{"compound": "Ru(acac)(CO)* on the Ru(10-11) surface", "system": "acac: acetylacetonate", "method": "rev-vdW-DF2", "remark": "this method missed its lab check", "formation energy taking Ru(s), CH4(g), H2O(g) and H2(g) as the reference states [eV]": 4.56}